We ran optB86b-vdW on an antiparallel bilayer of PtSe2 in AbC AcB stacking (under a vertical pressure of 2 GPa, sites lettered from the bottom, anions in capitals) (remark: not checked against measurements; sensitive to the choice of valence shells) and found that its interlayer distance between facing atomic planes is 2.600 Å.
We ran RPBE//rev-vdW-DF2 on RuO(cymene) adsorbed on Ru(10-15) (cymene: p-cymene) (remark: the same calculation in rev-vdW-DF2 missed its lab check; a bond is so stretched that an adsorbate may be little more than its pieces) and found that its formation energy relative to Ru(s), CH$_4$(g), H$_2$O(g) and H$_2$(g) is 9.74 eV.
When one impact of a neutral 8 eV He atom on bare (100) face of W (perpendicular impact on a slab at 0 K, lateral offsets of 0.42 Å from an uppermost W and 1.76 Å from W lying 1.5 Å below the top, depth positive below the highest host atom) is calculated with r²SCAN molecular dynamics (remark: one trajectory, not a mean), the projectile KE after 20.2 fs is 6.92 eV, the projectile KE after 23.7 fs is 7.25 eV, the projectile KE after 27.1 fs is 7.43 eV, the projectile KE after 30.6 fs is 7.49 eV and the projectile KE after 34 fs is 7.50 eV.
When the removal of one surface atom as SiF(g) on Si(110), with one H on each top Si atom, after replacing 9.6 H per nm² by F (1.25 nm² cell) is calculated with HSE06//r²SCAN+rVV10 (remark: not checked against measurements; an upper bound), the E$_{rem}$, lowest value among the sites found, any ligands sourced from the surface is 5.06 eV.